Within HSE06 ΔSCF on r2SCAN+rVV10 geometries, a surface O atom (bonded to 3 Al; 3.3 Å below the adsorbate-free surface's top heavy atom) beside intact adsorbed CF2 on amorphous Al2O3 with 7.2 OH groups/nm² (θ = 0.90 nm⁻²) (remark: its lab check passed, but had no case like this; one small patch, and a learned potential made the glass; the surface is metastable, as it has a lower form; at best metastable, as a reacted form is lower; a bond of the surface opens) is found to have a core-level O 1s binding energy (from the vacuum level of the adsorbate-free surface, calibrated to one measured line) of 536.92 eV and a core-level O 1s binding-energy shift (relative to the substrate's own line) of 0.93 eV.
Within r2SCAN ΔSCF on r2SCAN+rVV10 geometries, an O atom (bonded to C and Ge; O-C 1.41 Å, O-Ge 1.88 Å) of gaseous bis(1-dimethylamino-2-methyl-2-propoxo)germanium (Ge(dmamp)2) (isolated gas-phase molecule) is found to have a core-level O 1s binding energy (from the vacuum level, calibrated to one measured line) of 535.57 eV, a core-level O 1s binding-energy shift (relative to O bonded to 2 H in gaseous H2O) of -4.33 eV, an initial-state part of the O 1s shift (relative to O bonded to 2 H in gaseous H2O) of -1.57 eV and a final-state (screening) part of the O 1s shift (relative to O bonded to 2 H in gaseous H2O) of -2.76 eV.
An O atom (bonded to Ru, and to Ti of the surface; one of 2 alike) of intact adsorbed RuO4 on bare TiSi2 (001) substrate (C54 phase) (θ = 0.64 nm⁻²) was studied in r2SCAN ΔSCF on r2SCAN+rVV10 geometries (remark: its lab check passed, but had no case like this; the thin slab distorts; the surface is metastable, as it has a lower form; partly dissociated, with a bond stretched by over 18%; at best metastable, as a reacted form is lower; a bond of the surface opens), where its core-level O 1s binding energy (from the Fermi level, calibrated to one measured line) equals 529.21 eV.
Within r2SCAN ΔSCF on r2SCAN+rVV10 geometries, an O atom (bonded to H and C; donating an H bond to F, donating an H bond to O) of intact adsorbed hexafluoroacetylacetone (enol) on fluorinated (-111) face of monoclinic-phase HfO2 carrying 18.3 fluorine atoms per square nanometer (θ = 0.76 nm⁻²) (remark: its lab check passed, but had no case like this; the surface is metastable, as it has a lower form; a bond of the surface opens) is found to have a core-level O 1s binding energy (from the vacuum level of the adsorbate-free surface, calibrated to one measured line) of 540.58 eV, a core-level O 1s binding-energy shift (relative to the substrate's own line) of 2.75 eV, an initial-state part of the O 1s shift (relative to the substrate's own line) of 1.43 eV and a final-state (screening) part of the O 1s shift (relative to the substrate's own line) of 1.32 eV.
Within r2SCAN ΔSCF on r2SCAN+rVV10 geometries, a surface O atom (bonded to Zn and Ga, and to Al of the adsorbate; 0.4 Å below the adsorbate-free surface's top heavy atom) beside intact adsorbed AlMe2(OiPr) on amorphous InGaZnO4 with 6.9 OH groups/nm² (θ = 0.86 nm⁻²) (remark: its lab check passed, but had no case like this; one small patch, and a learned potential made the glass; the surface is metastable, as it has a lower form; a bond of the surface opens) is found to have a core-level O 1s binding energy (from the vacuum level of the adsorbate-free surface, calibrated to one measured line) of 535.09 eV, a core-level O 1s binding-energy shift (relative to the substrate's own line) of 0.55 eV, an initial-state part of the O 1s shift (relative to the substrate's own line) of -0.17 eV and a final-state (screening) part of the O 1s shift (relative to the substrate's own line) of 0.72 eV.
A surface O atom (bonded to H and 2 Zn; accepting an H bond from O; 0.3 Å above the adsorbate-free surface's top heavy atom) beside reacted acetylacetone (enol) (split into C5H7O2 (on Zn) and H (on O)) on (0001)-oriented wurtzite-phase ZnO, surface-hydroxylated to 5.6 bridging OH groups/nm² (θ = 0.92 nm⁻²) was studied in HSE06 ΔSCF on r2SCAN+rVV10 geometries (remark: the slab has an unscreened polarization field; the slab's own field lowers the top's lines by roughly 0.2 eV against the substrate's; other products may be lower), where its core-level O 1s binding energy (from the vacuum level of the adsorbate-free surface, calibrated to one measured line) equals 534.63 eV and its core-level O 1s binding-energy shift (relative to the substrate's own line) equals 1.52 eV.
Within HSE06 ΔSCF on r2SCAN+rVV10 geometries, a surface O atom (bonded to 2 H and Zr; donating an H bond to S; 0.5 Å above the adsorbate-free surface's top heavy atom) beside reacted BuSH (split into C4H9S (on Zr) and H (on O)) on hydroxylated monoclinic ZrO2(-111), with 4.5 bridging OH per nm² (coverage 0.75 per nm²) (remark: its lab check passed, but had no case like this; other products may be lower) is found to have a core-level O 1s binding energy (from the vacuum level of the adsorbate-free surface, calibrated to one measured line) of 537.91 eV and a core-level O 1s binding-energy shift (relative to the substrate's own line) of 3.28 eV.
Within r2SCAN ΔSCF on r2SCAN+rVV10 geometries, an O atom (bonded to C, and to Ir of the surface; one of 2 alike) of intact adsorbed W(CO)6 on clean Ir(111) (θ = 0.98 nm⁻²) (remark: its lab check passed, but had no case like this; at best metastable, as a reacted form is lower) is found to have a core-level O 1s binding energy (from the Fermi level, calibrated to one measured line) of 531.25 eV.
An O atom (bonded to 3 Hf at 2.04 to 2.23 Å; 5.2 Å into the amorphous HfO2 from the electrode's outer plane) in a stack of Ru(0001)/a-HfO2/Ru(0001) was studied in PBEsol ΔSCF on r2SCAN geometries (remark: atoms' shifts narrowly missed their lab check; one small model of the interface; the stack has a lower, rebuilt form; the oxide's binding energies are probably too high), where its core-level O 1s binding energy (from the Fermi level, calibrated to one measured line) equals 530.18 eV.
Within PBEsol ΔSCF on r2SCAN+rVV10 geometries, an O atom (bonded to C, and to Al of the surface) of intact adsorbed acetylacetone (enol) on clean (10-10)-oriented AlN surface (θ = 1.08 nm⁻²) (remark: its lab check passed, but had no case like this; at best metastable, as a reacted form is lower) is found to have a core-level O 1s binding energy (from the vacuum level of the adsorbate-free surface, calibrated to one measured line) of 536.42 eV.
A surface O atom (bonded to Si, and to Mo of the adsorbate; 0.4 Å below the adsorbate-free surface's top heavy atom) beside the adsorbed product of the step O-H* + O-Mo(NtBu)2(NMe2)* → (O)2Mo(NtBu)2* + HNMe2 (earlier: Mo(NtBu)2(NMe2)2 binds at O-H and loses NMe2 as HNMe2) on amorphous SiO2 with 4.1 OH groups/nm² (θ = 0.69 nm⁻²) was studied in HSE06 ΔSCF on r2SCAN+rVV10 geometries (remark: its lab check passed, but had no case like this; one small patch, and a learned potential made the glass; the surface is metastable, as it has a lower form; the product may have lower forms), where its core-level O 1s binding energy (from the vacuum level of the adsorbate-free surface, calibrated to one measured line) equals 536.77 eV and its core-level O 1s binding-energy shift (relative to the substrate's own line) equals -1.39 eV.
A surface O atom (bonded to Ga, and to Si of the adsorbate; accepting 2 H bonds from O; 0.5 Å below the adsorbate-free surface's top heavy atom) beside the adsorbed product of the step O-H* + SiMe3(NMe2) → O-SiMe3* + HNMe2 on hydroxyl-covered β-Ga2O3(010) slab with 5.8 terminal and 5.8 bridging OH per nm² of surface (θ = 0.73 nm⁻²) was studied in HSE06 ΔSCF on r2SCAN+rVV10 geometries (remark: its lab check passed, but had no case like this; the product may have lower forms), where its core-level O 1s binding energy (from the vacuum level of the adsorbate-free surface, calibrated to one measured line) equals 535.68 eV and its core-level O 1s binding-energy shift (relative to the substrate's own line) equals -0.08 eV.
An O atom (bonded to 2 Si and Co of the surface) of reacted O3 (split into 2 × O (on Si) and O (on Co and Si)) on bare CoSi2(111), ending in a Si-Co-Si trilayer (coverage 0.91 per nm²) was studied in PBEsol ΔSCF on r2SCAN+rVV10 geometries (remark: its lab check passed, but had no case like this; other products may be lower), where its core-level O 1s binding energy (from the Fermi level, calibrated to one measured line) equals 531.52 eV.
An O atom (bonded to 2 Si at 1.64 to 1.67 Å with an angle of 94°; 4.2 Å into the amorphous SiO2 from the electrode's outer plane) in a stack of amorphous SiO2 film with TiN(001) top and bottom electrodes and 1.7 × 10¹⁴ cm⁻² of extra oxygen was studied in LAK ΔSCF on r2SCAN geometries (remark: atoms' shifts narrowly missed their lab check; one small model of the interface; the oxide's binding energies are probably too high), where its core-level O 1s binding energy (from the Fermi level, calibrated to one measured line) equals 532.65 eV.
An O atom (in C5MoO5; bonded to C, and to 3 Mo of the surface) of the adsorbed product of the step Mo(CO)6 → Mo(CO)5* + CO* on clean Mo(110) (θ = 0.89 nm⁻²) was studied in RPBE ΔSCF on r2SCAN+rVV10 geometries (remark: its lab check passed, but had no case like this; the product may have lower forms), where its core-level O 1s binding energy (from the Fermi level, calibrated to one measured line) equals 531.77 eV.
Within r2SCAN ΔSCF on r2SCAN+rVV10 geometries, an O atom (in C6O6W; bonded to C, and to Si of the surface) of reacted W(CO)6 (inserted into a surface Si-N bond) on amorphous Si3N4 with areal densities of 4.3 × 10¹⁴ NH2/cm² and 4.3 × 10¹⁴ NH/cm² (θ = 0.86 nm⁻²) (remark: its lab check passed, but had no case like this; one small patch, and a learned potential made the glass; the surface is metastable, as it has a lower form; other products may be lower) is found to have a core-level O 1s binding energy (from the vacuum level of the adsorbate-free surface, calibrated to one measured line) of 536.15 eV.
An O atom (bonded to 2 Al and 2 Ru of the surface; one of 2 alike) of reacted O2 (split into 2 × O (on Al and Ru)) on bare RuAl(110) (coverage 1.00 per nm²) was studied in RPBE ΔSCF on r2SCAN+rVV10 geometries (remark: its lab check passed, but had no case like this; other products may be lower), where its core-level O 1s binding energy (from the Fermi level, calibrated to one measured line) equals 529.75 eV.
An O atom (bonded to 3 Al at 1.77 to 1.90 Å; 2.4 Å from the defect's centre; 4.1 Å into the amorphous Al2O3 from the electrode's outer plane) at an O vacancy (3.8 Å into the amorphous Al2O3 from the electrode's outer plane) in a stack of amorphous Al2O3 film with TiN(001) top and bottom electrodes and 5.2 × 10¹⁴ cm⁻² of extra oxygen was studied in r2SCAN ΔSCF (remark: atoms' shifts narrowly missed their lab check; one small model of the interface; the stack has a lower, rebuilt form; the oxide's binding energies are probably too high), where its core-level O 1s binding energy (from the Fermi level, calibrated to one measured line) equals 531.65 eV.
A surface O atom (bonded to Ru, and to 2 Si of the adsorbate; 1.1 Å above the adsorbate-free surface's top heavy atom) beside reacted Si2H6 (split into 2 × SiH2 (on O and Ru) and 2 × H (on Ru)) on (2×2)-O_hcp/Ru(0001) at θ_O = 0.25 (θ = 0.99 nm⁻²) was studied in RPBE ΔSCF on r2SCAN+rVV10 geometries (remark: its lab check passed, but had no case like this; other products may be lower), where its core-level O 1s binding energy (from the Fermi level, calibrated to one measured line) equals 531.08 eV.
An O atom (bonded to 1 Ti at 1.87 Å and 2 Zr at 2.14 to 2.25 Å; 2.0 Å into the amorphous ZrO2 from the electrode's outer plane) in a stack of amorphous ZrO2 film with TiN(001) top and bottom electrodes and 5.2 × 10¹⁴ cm⁻² of extra oxygen was studied in LAK ΔSCF on r2SCAN geometries (remark: atoms' shifts narrowly missed their lab check; one small model of the interface; the oxide's binding energies are probably too high), where its core-level O 1s binding energy (from the Fermi level, calibrated to one measured line) equals 530.10 eV.
An O atom (bonded to 2 Hf at 1.96 to 1.99 Å and 1 Ti at 2.06 Å; 2.0 Å into the monoclinic HfO2(010) from the electrode's outer plane) in a stack of TiN(001)/m-HfO2(010)/TiN(001) stack was studied in PBEsol ΔSCF on r2SCAN geometries (remark: atoms' shifts narrowly missed their lab check; one small model of the interface; the stack has a lower, rebuilt form; the oxide's binding energies are probably too high), where its core-level O 1s binding energy (from the Fermi level, calibrated to one measured line) equals 531.03 eV.
Within PBEsol ΔSCF on r2SCAN+rVV10 geometries, a surface O atom (bonded to 2 Ti and 4 Sr; 3.3 Å below the surface's top heavy atom; one of 12 alike) of hydroxylated tetragonal SrTiO3(001), SrO-ended, with 3.3 OH that bridge two Sr and 3.3 lattice OH per nm² (remark: its lab check passed, but had no case like this; the real surface's full reconstruction is left out; the surface is metastable, as it has a lower form) is found to have a core-level O 1s binding energy (from the vacuum level, calibrated to one measured line) of 532.95 eV and a core-level O 1s binding-energy shift (relative to the substrate's own line) of 0.24 eV.
An O atom (bonded to 3 W of the surface) of reacted acetic acid (split into C2H4O (on W) and O (on W)) on bare W(110) (coverage 0.88 per nm²) was studied in RPBE ΔSCF on r2SCAN+rVV10 geometries (remark: its lab check passed, but had no case like this; other products may be lower), where its core-level O 1s binding energy (from the Fermi level, calibrated to one measured line) equals 530.55 eV.
An O atom (bonded to S; one of 2 alike) of gaseous sulfuryl chloride (SO2Cl2) (isolated molecule) was studied in PBEsol ΔSCF on r2SCAN+rVV10 geometries, where its core-level O 1s binding energy (from the vacuum level, calibrated to one measured line) equals 539.55 eV and its core-level O 1s binding-energy shift (relative to O bonded to 2 H in gaseous H2O) equals -0.35 eV.